Q: What does r²SCAN+rVV10 give for LaInBi2 in No. 123?
A: The minimum Bi–Bi interatomic distance is 3.26 angstrom and the first-neighbor distance r(La–In) is 3.31 angstrom.

Q: What does r²SCAN+rVV10 give for C28H38Cl2Cu2N2P2PtS2 in No. 2?
A: The first-neighbor distance r(H–C) is 1.08 angstrom, the first-neighbor distance r(N–C) is 1.15 angstrom, the minimum C–C interatomic distance is 1.26 angstrom, the first-neighbor distance r(C–S) is 1.75 angstrom, the first-neighbor distance r(C–P) is 1.81 angstrom and the first-neighbor distance r(Cu–C) is 1.97 angstrom.

Task: estimate the r²SCAN+U result for Rb3Mn2PaO8 in No. 5.
Answer: first-neighbor distance r(Mn–O) 1.65 angstrom, first-neighbor distance r(Pa–O) 2.12 angstrom and first-neighbor distance r(Rb–O) 2.74 angstrom

Task: estimate the r²SCAN+U result for Cu3ZnFe4O12 in Im-3.
Answer: first-neighbor distance r(Cu–O) 1.84 angstrom, first-neighbor distance r(Fe–O) 1.97 angstrom and first-neighbor distance r(Zn–O) 2.59 angstrom

Task: estimate the r²SCAN result for Y7Rh6Sn23 in No. 164.
Answer: first-neighbor distance r(Rh–Sn) 2.63 angstrom, minimum Sn–Sn interatomic distance 2.92 angstrom and first-neighbor distance r(Y–Sn) 3.13 angstrom

Task: estimate the r²SCAN result for CaIr3P2 in No. 12.
Answer: first-neighbor distance r(Ir–P) 2.27 angstrom, first-neighbor distance r(Ca–P) 2.93 angstrom and first-neighbor distance r(Ca–Ir) 2.94 angstrom

Task: estimate the r²SCAN result for VMoNi in P4/nmm.
Answer: first-neighbor distance r(V–Ni) 2.47 angstrom and minimum Mo–Mo interatomic distance 2.67 angstrom

Task: estimate the r²SCAN result for V2NiSi2 in No. 12.
Answer: first-neighbor distance r(Ni–Si) 2.16 angstrom and first-neighbor distance r(V–Si) 2.47 angstrom